Co1 Hf4 Ni1 (space group I422, No. 97) by r²SCAN => magnitude of CQ(Co) 11.1 MHz, highest pure quadrupole resonance frequency of cobalt 2.38 MHz, EFG Vzz (Ni) 0.19 ×10²¹ V/m², EFG asymmetry parameter η at the Ni site 0.00, magnitude of CQ(Ni) 0.760 MHz, highest pure quadrupole resonance frequency of nickel 0.380 MHz
Cl2 Gd2 Ge1 (space group P-3m1, No. 164) by r²SCAN+rVV10 => magnitude of CQ(Ge) 5.07 MHz, highest pure quadrupole resonance frequency of germanium 0.843 MHz, EFG Vzz (Cl) -1.98 ×10²¹ V/m², EFG asymmetry parameter η at the Cl site 0.02, magnitude of CQ(Cl) 3.92 MHz, highest pure quadrupole resonance frequency of chlorine 1.96 MHz
VCrP4 (space group Cm) by r²SCAN => magnitude of CQ(Cr) 18.6 MHz, highest pure quadrupole resonance frequency of chromium 9.37 MHz
Sr(IO3)2·H2O (space group C2/c, No. 15) by r²SCAN => magnitude of CQ(H) 0.257 MHz, highest pure quadrupole resonance frequency of hydrogen 0.200 MHz, EFG Vzz (I) -54.4 ×10²¹ V/m², EFG asymmetry parameter η at the I site 0.11, magnitude of CQ(I) 904 MHz, highest pure quadrupole resonance frequency of iodine 271 MHz
C14H20N6O8S2Zn (space group P-1, No. 2) by r²SCAN+rVV10 => magnitude of CQ(S) 36.0 MHz, highest pure quadrupole resonance frequency of sulfur 18.3 MHz
Bi2GeO5 (space group Cmc21) by r²SCAN => magnitude of CQ(Ge) 49.5 MHz, highest pure quadrupole resonance frequency of germanium 8.04 MHz
BaSrCoO4 (space group P21/m) by r²SCAN+U => magnitude of CQ(Sr) 49.9 MHz, highest pure quadrupole resonance frequency of strontium 8.04 MHz, EFG Vzz (Co) 2.71 ×10²¹ V/m², EFG asymmetry parameter η at the Co site 0.47, magnitude of CQ(Co) 27.5 MHz, highest pure quadrupole resonance frequency of cobalt 5.76 MHz
B2 Fe1 W2 (space group P4/mbm, No. 127) by r²SCAN => magnitude of CQ(B) 0.349 MHz, highest pure quadrupole resonance frequency of boron 0.175 MHz
Sb1 Se6 Ti2 (space group C2/m, No. 12) by r²SCAN+rVV10 => magnitude of CQ(Sb) 55.6 MHz, highest pure quadrupole resonance frequency of antimony 16.3 MHz
ordered Ba0.5Ca0.5As (space group P-62m, No. 189) by r²SCAN+rVV10 => magnitude of CQ(Ca) 1.06 MHz, highest pure quadrupole resonance frequency of calcium 0.218 MHz
CaMgAg6 (space group Pmm2) by r²SCAN => magnitude of CQ(Mg) 1.14 MHz, highest pure quadrupole resonance frequency of magnesium 0.343 MHz
Br4 Cl1 In1 K4 (space group I4/m, No. 87) by r²SCAN+rVV10 => magnitude of CQ(In) 36.2 MHz, highest pure quadrupole resonance frequency of indium 6.04 MHz, EFG Vzz (Br) 2.77 ×10²¹ V/m², EFG asymmetry parameter η at the Br site 0.05, magnitude of CQ(Br) 20.7 MHz, highest pure quadrupole resonance frequency of bromine 10.4 MHz
Ge4 La2 Pd3 Ru1 (space group P-4m2, No. 115) by r²SCAN => magnitude of CQ(Ru) 31.0 MHz, highest pure quadrupole resonance frequency of ruthenium 9.29 MHz
Cl3 K1 Mn1 (space group Pnma, No. 62) by r²SCAN+U => magnitude of CQ(Mn) 21.0 MHz, highest pure quadrupole resonance frequency of manganese 5.75 MHz
Cr1 Mn1 Pd14 (space group P4/mmm, No. 123) by r²SCAN => magnitude of CQ(Mn) 2.18 MHz, highest pure quadrupole resonance frequency of manganese 0.655 MHz
Cu1 K1 Na4 O2 Te1 (space group P4/mmm, No. 123) by r²SCAN => magnitude of CQ(Na) 6.21 MHz, highest pure quadrupole resonance frequency of sodium 3.11 MHz, EFG Vzz (Cu) -9.33 ×10²¹ V/m², EFG asymmetry parameter η at the Cu site 0.00, magnitude of CQ(Cu) 49.6 MHz, highest pure quadrupole resonance frequency of copper 24.8 MHz
Ga1 I4 Li1 (space group P21/c, No. 14) by r²SCAN+rVV10 => magnitude of CQ(Ga) 8.37 MHz, highest pure quadrupole resonance frequency of gallium 4.81 MHz
Br8 Cs4 K3 Rb1 (space group R-3m, No. 166) by r²SCAN+rVV10 => magnitude of CQ(K) 0.716 MHz, highest pure quadrupole resonance frequency of potassium 0.366 MHz
Al1 La3 S7 V1 (space group P63, No. 173) by r²SCAN => magnitude of CQ(Al) 1.10 MHz, highest pure quadrupole resonance frequency of aluminum 0.331 MHz, EFG Vzz (V) -0.62 ×10²¹ V/m², EFG asymmetry parameter η at the V site 0.00, magnitude of CQ(V) 0.780 MHz, highest pure quadrupole resonance frequency of vanadium 0.167 MHz
Ga1 Pd6 Sc1 (space group Cmmm, No. 65) by r²SCAN => magnitude of CQ(Ga) 8.96 MHz, highest pure quadrupole resonance frequency of gallium 5.11 MHz
C16H14BrNO4 (space group P21) by r²SCAN+rVV10 => magnitude of CQ(Br) 555 MHz, highest pure quadrupole resonance frequency of bromine 278 MHz
ScZrAu2 (space group P4/mmm) by r²SCAN => magnitude of CQ(Zr) 14.4 MHz, highest pure quadrupole resonance frequency of zirconium 4.31 MHz
Ge3 La8 Sb1 Te4 (space group R-3m, No. 166) by r²SCAN+rVV10 => magnitude of CQ(Sb) 30.7 MHz, highest pure quadrupole resonance frequency of antimony 9.22 MHz
Li2BiPaO6 (space group R-3) by r²SCAN => magnitude of CQ(Bi) 25.7 MHz, highest pure quadrupole resonance frequency of bismuth 4.28 MHz, EFG Vzz (Pa) -43.0 ×10²¹ V/m², EFG asymmetry parameter η at the Pa site 0.00, EFG Vzz (O) 9.29 ×10²¹ V/m², EFG asymmetry parameter η at the O site 0.10